Computed values

HSE06 gives In2WO3 (indium tungsten oxide) in P2_1/c an E_form of -1.36 eV/atom.

r²SCAN gives ScIrH6 in R-3m an E_form of -0.31 eV/atom.

r2SCAN+rVV10 predicts that Ti5Ge2 (titanium germanide) in Pnma (no spin) has an E_form of -0.54 eV/atom.

r2SCAN+rVV10 gives PmTaBr8 in P4/mmm an E_form of -1.31 eV/atom.

r²SCAN gives Y2CoMn3O8 (yttrium cobalt manganese oxide) in Pm an E_form of -2.57 eV/atom.

r²SCAN gives Li4FeNbSi2O9(O2) in Pm an E_form of -2.38 eV/atom.

r2SCAN+rVV10 predicts that Ga3CrTe6 (gallium chromium telluride) in Cm has an E_form of -0.36 eV/atom.

r2SCAN+rVV10 predicts that Bi3TeI3F4 in P3m1 has an E_form of -1.36 eV/atom.

r²SCAN predicts that K3BI6 in C2/m has an E_form of -1.03 eV/atom.

r²SCAN predicts that NaRh2NbO6 (sodium rhodium niobium oxide) in C2/m has an E_form of -1.70 eV/atom.

r²SCAN gives Hf2Mo2N in P4/nmm an E_form of -0.83 eV/atom.

HSE06 predicts that Cu10W8O29 (copper tungsten oxide) in C2/m has an E_form of -1.59 eV/atom.

r2SCAN+rVV10 predicts that Ru2Pd3Sb5 (ruthenium palladium antimonide) in P2_1/m has an E_form of -0.33 eV/atom.

r2SCAN+U+rVV10 predicts that Mg3TeO5 in P3_121 (no spin) has an E_form of -2.39 eV/atom.

r2SCAN+rVV10 predicts that Cu3Si2Bi3 in P1 has an E_form of 0.03 eV/atom.

r²SCAN gives TiMo3C4 (titanium molybdenum carbide) in R-3m an E_form of -0.35 eV/atom.